{"formula": "Zn2Sn2GeO8", "sg": "C2", "xc": "r2SCAN+D3(BJ)-ATM", "remark": "doubtful: it includes the strain energy of another functional's geometry", "energy of mixing from Zn2Ge3O8 and Zn2Sn3O8 in the C2/m structure [meV/atom]": 17.17}
{"formula": "Zn2SnGe2O8", "sg": "C2/m", "xc": "r2SCAN", "remark": "doubtful: the cell and its end members may not have kept one structure", "energy of mixing from Zn2Ge3O8 and Zn2Sn3O8 in the C2/m structure [meV/atom]": 29.21}